DFT results

(110)-oriented HfSi surface (Pnma), outer planes as cut: Si/Hf/Hf/Si at depths of 0.0/0.4/0.9/1.4 Å, axes: 6.9 × 3.8 × 5.2 Å by rev-vdW-DF2 (remark: not checked against measurements) => workfunction 4.2 eV
an adlayer of C2H5 on Al-terminated Al3Ta(110), 1.4 nm² cell by optB88-vdW//rev-vdW-DF2 (remark: not checked against measurements; the surface itself rearranges; at best metastable in rev-vdW-DF2; may be far too high, as forms that rebuild the surface were set aside) => average formation energy per adsorbate at a coverage of 9.3 nm⁻², relative to gas-phase CH<sub>4</sub> and H<sub>2</sub> 1.81 eV
ZrO<sub>2</sub> (polar orthorhombic Pca2₁) doped with Sc on 6.25% of the cation sublattice and charge-balanced by vacancies on 1.56% of O sites, (111) film, in-plane biaxial strain +3%, a single quasi-random Zr<sub>30</sub>Sc<sub>2</sub>O<sub>63</sub> configuration by DFT-r2SCAN (remark: not checked against measurements; the polar phase is strongly distorted) => unit-cell parameter a 5.340 Å, cell parameter b 5.134 Å, c-axis length 5.150 Å
AlAgLi<sub>2</sub> (F-43m), (110) single crystal, in-plane transport perpendicular to [1-10], fully diffuse surface scattering (p = 0) by r2SCAN + a Boltzmann size-effect model (remark: not checked against measurements; its bulk resistivity comes from a calculation that missed its lab check) => 295 K resistivity of a square nanowire, 5 nm × 5 nm cross-section 23.7 μΩ cm, 295 K resistivity of a square nanowire, 10 nm × 10 nm cross-section 15.2 μΩ cm, 295 K resistivity of a square nanowire, 20 nm × 20 nm cross-section 10.8 μΩ cm
α-quartz SiO2 (P3221), Hf on Si's site by DFT-r2SCAN => minimum Hf–O interatomic distance in charge state +1 1.88 Å, off-center displacement of Hf (charge state +1) 1.35 Å, minimum Hf–O interatomic distance in charge state 0 1.92 Å, off-center displacement of Hf (charge state 0) 0.17 Å, minimum Hf–O interatomic distance in charge state -2 1.92 Å, off-center displacement of Hf (charge state -2) 0.56 Å
W-substituted anatase TiO<sub>2</sub> with 2 of the Ti atoms replaced and 1 removed in every 8 formula units, most stable of the configurations tested, unstressed, P2 space group, axes in the ideal anatase setting with a ≤ b by PBEsol on r2SCAN+rVV10 geometries (remark: not checked against measurements) => average BEC of O along a -2.84 e, average Born dynamical charge of O along b -2.84 e, average c-axis Born charge of oxygen -2.48 e
hydrolysis of the Si–N bond in the SiCN cluster model Si(CH<sub>3</sub>)(NH<sub>2</sub>)<sub>2</sub>-NHSiH<sub>3</sub> by H2O in aqueous solution, 3 additional explicit water molecules, pure water, associative mechanism by PBE0-D3(BJ)/SMD//B3LYP-D4 (remark: this method missed its lab check) => Gibbs free energy of the reactant complex relative to the separated reactants at 25 °C 4.1 kJ mol⁻¹, relative Gibbs energy of TS1 (Si-O formation, 25 °C, separated reactants taken as zero) 71.5 kJ mol⁻¹, Gibbs free energy of the first intermediate (adduct) relative to the separated reactants at 25 °C -3.9 kJ mol⁻¹, ΔG(separated reactants → TS2) at 25 °C (H transfer) 33.6 kJ mol⁻¹, ΔG(IM2) relative to isolated reactants (adduct, T = 25 °C) 28.2 kJ mol⁻¹, Gibbs energy ΔG at 25 °C of the third intermediate (an adduct) referenced to infinitely separated reactants 14.4 kJ mol⁻¹
S substituting for one Ir atom at a depth of 0.8 Å in Si-terminated IrSi(011), lattice constants ordered b < a < c, sulfur displaced from the site upon relaxation by r2SCAN+rVV10 on rescaled rev-vdW-DF2 geometries (remark: the same calculation in rev-vdW-DF2 missed its lab check on pure metals) => E<sub>sub</sub> (S from H<sub>2</sub>S(g) − H<sub>2</sub>(g), Ir to Ir(s)) 0.52 eV
wurtzite Al<sub>0.67</sub>Sc<sub>0.33</sub>N carrying Ca on the cation sublattice at 8.33% site occupancy and O on the anion sublattice at 8.33% site occupancy, unstressed, disorder represented by a single Al<sub>28</sub>Sc<sub>16</sub>Ca<sub>4</sub>N<sub>44</sub>O<sub>4</sub> quasirandom cell by DFT-r2SCAN (remark: not checked against measurements) => unit-cell parameter a 3.317 Å, c-axis length 5.045 Å
amorphous indium gallium zinc oxide with an atomic ratio of In:Ga:Zn = 3:1:2, O atom (neighbours Zn at 1.95 Å (which has 4 O), Zn at 2.00 Å (5 O), In at 2.08 Å (5 O), Zn at 2.39 Å (5 O)), non-defective cell, melt-quench realization 1, spectrum broadened by 1 eV, photon energies calibrated using the experimental ZnO peak by LAK with a full core hole on r2SCAN geometries (remark: not checked against measurements; a learned potential made the glass) => O K-edge absorption cross section at the 1st of 4 peaks 0.81 Mb, O K-edge absorption cross section at the 2nd of 4 peaks 0.76 Mb, O K-edge NEXAFS cross section at the 3rd of 4 maxima 0.53 Mb, O K-edge NEXAFS peak height (absolute cross section, 4th of 4 peaks) 0.58 Mb
a-InGaZnO<sub>4</sub> at a low density of 4.75 g/cm³, O atom (bonded to 2 In and 1 Ga; 2.89 Å from the defect) at an O vacancy (charge +2; the missing O was bonded to 2 In and 1 Zn; nearest metals In at 2.5 Å, Zn at 2.6 Å, In at 2.7 Å, Ga at 3.3 Å and Ga at 3.6 Å) by LAK on r2SCAN geometries (remark: such values missed their lab check; a learned potential made the glass; the structure isn't a minimum in HSE06; includes a lasting rearrangement of the glass) => electric quadrupole coupling constant C_Q of the O-17 nucleus 6.44 MHz
t-ZrO<sub>2</sub> (101) slab in vacuum (P42/nmc, 5 cation layers), reference cell for hkl: 3.6 × 3.6 × 5.2 Å, adsorbate loading per face: 6 H<sub>2</sub>O per 45 Å² by r2SCAN+rVV10 (remark: not checked against measurements) => ⟨d<sub>M</sub>–OH⟩ for surface μ_3-OH 2.36 Å, ⟨q<sub>Bader</sub>⟩ of μ_3-OH at the surface -0.72 e, average net Bader charge of surface H<sub>2</sub>O not coordinated to any cation 0.00 e, average M–H<sub>2</sub>O bond length for surface H<sub>2</sub>O coordinated to 1 cation 2.52 Å, average Bader charge of surface H<sub>2</sub>O bonded to 1 cation -0.02 e
Al solute at the Σ13 (510)/[001] symmetrical tilt grain boundary of bcc Mo, solute swapped for a Mo atom 2.2 Å from the plane of the boundary, one per 0.76 nm² of boundary area by DFT-r2SCAN (remark: this method missed its lab check) => solute binding energy relative to a substitutional site in bulk Mo, negative if bound -0.10 eV
beta-Si<sub>3</sub>N<sub>4</sub> (P6<sub>3</sub>/m), Rh<sub>Si</sub> center, M<sub>tot</sub> = 1 μ_B at q = 0, M<sub>tot</sub> = 2 μ_B at q = -1 by HSE06 + one-dimensional multiphonon theory (remark: from an extrapolated curve; other routes probably dominate; such values missed their lab check badly, and real capture can be far faster) => direct multiphonon hole capture cross-section at 300 K, charge state -1 7.5e-19 cm², direct multiphonon hole capture cross-section at 150 K, charge state -1 7.4e-19 cm², direct multiphonon hole capture cross-section at 450 K, charge state -1 1.4e-18 cm², nonradiative hole capture coefficient at 300 K, direct multiphonon emission, for a centre initially in charge state -1 8.7e-12 cm³/s, apparent activation energy E<sub>σ</sub> for hole capture at charge -1, from the cross-section near 300 K 0.02 eV
gaseous CF3Br, name: bromotrifluoromethane by B2GP-PLYP-D3(BJ)//ωB97X-D3(BJ) (remark: a structure keeps a stray imaginary mode) => IE_ad 11.26 eV
a Si dangling bond (backed by two Si and one O) near the interface of HfO2/SiO2 on Si(001), 0.6 Å into the Si from interface 1, the upper (001) face of Si against SiO2, total charge 0, reaction: Si-F + H2O → Si-OH + HF by RPBE (remark: one path at one site in one model; not checked against measurements) => E(initial) w.r.t. isolated passivated site (q = 0) + gas-phase H<sub>2</sub>O 1.81 eV, ΔE<sub>TS</sub> relative to a lone neutral passivated DB and H<sub>2</sub>O gas 2.89 eV, final-state energy relative to the isolated neutral passivated site and gas-phase H<sub>2</sub>O -0.01 eV
near-interfacial oxygen vacancy in the Al<sub>2</sub>O<sub>3</sub>/Si(001) system, 1.4 Å into the amorphous Al2O3 from interface 1, the upper (001) face of Si against Al2O3, total charge +1, reaction: H in the O vacancy → the vacancy + H on a nearby anion by DFT-r2SCAN (remark: one path at one site in one model; only H's modes are counted; not checked against measurements) => forward-barrier shift from zero-point motion with hydrogen 0.065 eV, change in forward barrier height due to zero-point energy, deuterated 0.046 eV, change in reverse barrier height due to zero-point energy, H case -0.033 eV, zero-point shift of the backward barrier, ²H -0.023 eV, ΔZPE of reaction for H 0.098 eV, ΔE<sub>ZPE</sub> (reaction, D) 0.069 eV
theta-Ga<sub>2</sub>Cu, geometry optimized at the r²SCAN level by DFT-PBEsol => specific Sharvin conductance, (001) plane 0.657 ×10¹⁵ S/m², specific Sharvin conductance, (100) plane 0.799 ×10¹⁵ S/m², specific Sharvin conductance, (110) plane 0.832 ×10¹⁵ S/m², specific Sharvin conductance, (101) plane 0.780 ×10¹⁵ S/m², specific Sharvin conductance, (111) plane 0.829 ×10¹⁵ S/m²
hydrogenated amorphous SiC with 42 atomic percent hydrogen (simulated as Si<sub>40</sub>C<sub>44</sub>H<sub>60</sub>), reaction Si-Si + H2O → Si-OH + H-Si of one molecule with one Si-Si bond, at one 2.49 Å bond picked for a low product, with the attacked Si bonded to 1 H, 2 C and 1 Si, and the leaving Si to 3 C and 1 Si at angles of 98°, 107° and 135° to the bond by r2SCAN+rVV10 (remark: not checked against measurements; the glass is a bond-switching model) => ΔE(free molecule + empty glass → pre-reaction complex) -0.29 eV
wurtzite ZnO with Mg on 16.7% of the cation sites, (0001) film at +3% biaxial strain, one quasi-random Zn40Mg8O48 cell, single domain by DFT (LDA) (remark: not checked against measurements) => piezoelectric constant e<sub>33</sub> 1.97 C/m², piezoelectric constant e<sub>31</sub> -0.49 C/m², piezoelectric constant e<sub>15</sub> -0.40 C/m², effective piezoelectric stress coefficient e<sub>31</sub>,f of a clamped film -1.92 C/m²
Nb(CH<sub>3</sub>)<sub>3</sub>Cl<sub>2</sub>* + H* → Nb(CH<sub>3</sub>)<sub>2</sub>Cl<sub>2</sub>* + CH<sub>4</sub>* on Si-terminated NbSi<sub>2</sub>(10-12) by optB88-vdW//rev-vdW-DF2 (remark: the same calculation in rev-vdW-DF2 missed its lab check) => reaction barrier referenced to the separately adsorbed reactants 0.81 eV
monoclinic HfO<sub>2</sub> (P2<sub>1</sub>/c), Al<sub>Hf</sub>-N<sub>O</sub> associate, charge +1, spin 1/2, on the O site with 3 Hf at a mean 2.08 Å, about C1 symmetry, nucleus: Hf with 7 O at 2.03 to 2.27 Å, 4.38 Å from the atom with the most spin by DFT-HSE06 (remark: this charge is never the stable one) => atomic spin population (Voronoi partitioning) 0.002 electrons, d-projected spin magnetization within the atom's PAW sphere 0.002 electrons
gaseous RhO(OH), name: hydroxooxorhodium by ωB97M-V//ωB97X-D3(BJ) => Rh 4d AO contribution to the ionized MO (vertical ionization) 44 %, O 2p AO contribution to the ionized MO (vertical ionization) 27 %, Rh 5s AO contribution to the ionized MO (vertical ionization) 25 %, weight of the vertical-ionisation hole orbital outside the span of the occupied free-atom shells 4 %, root-mean-square radius of the orbital emptied on vertical ionisation 1.4 Å
aqueous 1:1 reaction between [Hf(OH)<sub>6</sub>]²⁻ and neutral C<sub>6</sub>H<sub>6</sub>O<sub>2</sub> yielding [Hf(C<sub>6</sub>H<sub>4</sub>O<sub>2</sub>)(OH)<sub>4</sub>]²⁻ with loss of 2 H<sub>2</sub>O, ligand, in any protonation state: catecholate by ωB97M-V/SMD//B3LYP-D4 with 12 explicit outer waters (remark: not checked against measurements, and ωB97M-V/SMD's mean absolute error on binding constants is 1.8 log units; a structure keeps a stray imaginary mode) => decadic logarithm of K<sub>eq</sub> at 25 °C 9.1, standard free energy of reaction (ΔG°_r, 25 °C) -52.1 kJ mol⁻¹
the reaction CH3CH2OH* → CH3CH2O* + H* on W(110) by r2SCAN+rVV10//rev-vdW-DF2 (remark: the same calculation in rev-vdW-DF2 missed its lab check) => E<sub>a</sub> from the adsorbed reactant 0.31 eV, transition-state level on the energy profile, with the gas-phase reactant as zero -0.83 eV
threefold-coordinated Ge atom with one dangling bond and three Ge neighbours, near the interface between GeO<sub>2</sub> and Ge(001), 1.5 Å into the Ge from interface 2, total charge +1, reaction: Ge-H + H on an anion → bare Ge + H2 by HISS + transition-state theory with a kT/h prefactor (remark: one path at one site in one model; the reactants have a lower arrangement; not checked against measurements) => log10 k<sub>f</sub> (k<sub>f</sub> in s⁻¹, ZPE-corrected) at 125 °C -5.5, log10 k<sub>f</sub> (k<sub>f</sub> in s⁻¹, ZPE-corrected) at 400 °C 2.2
amorphous In-Zn oxide (In:Zn = 5:1), O atom (neighbours In at 2.06 Å (which has 6 O), In at 2.09 Å (5 O), In at 2.11 Å (6 O); 2.67 Å from the defect) at an O vacancy holding one H (charge -1; as H on metal; the missing O was bonded to 3 In; nearest metals In at 1.9 Å, In at 2.0 Å, In at 2.4 Å, In at 2.7 Å and Zn at 4.0 Å) by DFT-r2SCAN (remark: not checked against measurements; a learned potential made the glass; the structure isn't a minimum in HSE06; it may ionize in a larger cell; metals trap two of the electrons, and in HSE06 such forms are almost never as stable as charge +1; without the cell's charged background, about 0.2 eV higher per unit of positive charge; with the core hole its sign may differ) => initial-state O 1s core-level shift (CLS) from the mean O binding energy in the defect-free film -1.02 eV, initial-state ΔBE(O 1s) vs. the same atom without the defect -0.70 eV
bromine transfer from adsorbed SiBr<sub>3</sub>N(CH<sub>3</sub>)<sub>2</sub> to the Si-terminated TiSi(210) surface (b < c < a setting) to form adsorbed SiBr<sub>2</sub>N(CH<sub>3</sub>)<sub>2</sub> by optB88-vdW//rev-vdW-DF2 (remark: not checked against measurements) => Δ<sub>r</sub>E for separately adsorbed species -1.64 eV
the gas-phase reaction PbCl4 → PbCl3 + Cl by a collision-limit estimate on ωB97M-V//PBE0-D3(BJ) (remark: not checked against measurements) => upper bound on log10(k∞/s⁻¹) at 200 °C -10.3, upper bound on log10(k∞/s⁻¹) at 300 °C -5.4, upper bound on log10(k∞/s⁻¹) at 400 °C -2.0
interfacial F in the Cu(111)/SiO<sub>2</sub>(0001) coincidence interface (crystalline SiO<sub>2</sub>, α-quartz structure, O-terminated), solute at the most stable interstitial site, one per 0.66 nm², 4:1 coincidence cell, 0° rotation, SiO<sub>2</sub> strained by 2.8% and 2.8% by DFT-r2SCAN (remark: not checked against measurements; an idealized interface, with no sites tried inside the SiO2) => solute binding energy relative to a substitutional site in bulk Cu, negative if bound -2.06 eV
the aqueous oxidation of the Ge-Ge bond of GeH(OH)2-GeH3 (a cluster model of germanium) by HO2⁻, 3 further explicit waters, etchant at 1 mol/L, multistep oxidation by r2SCAN-D4/SMD//B3LYP-D4 (remark: this method missed its lab check; ωB97M-V's barriers for Ge and SiGe are far above those from measured etch rates) => free energy of activation ΔG<sub>act</sub> (25 °C, max. rise from reactants or any prior minimum) 34.6 kJ mol⁻¹, log10(k<sub>Eyring</sub>/s⁻¹) per bond at 25 °C with 1 mol/L etchant 6.7
SrTiO<sub>3</sub>-based perovskite alloy with 1 La on the Sr sublattice and 1 Al on the Ti sublattice per 4 formula units, energetically most favorable arrangement found, (001) epilayer at +2% biaxial strain, P1 space group, pseudocubic frame with a ≤ b by DFT (LDA) (remark: not checked against measurements; for one orientation of the dopants; its symmetry isn't settled) => cell parameter a 3.902 Å, unit-cell edge length b 3.902 Å, cell length c 3.776 Å, cell volume divided by the number of formula units 57.48 Å³, mean metal–anion–metal bridging angle between octahedra 168.8 deg, max. cell-angle deviation from 90° 0.1 deg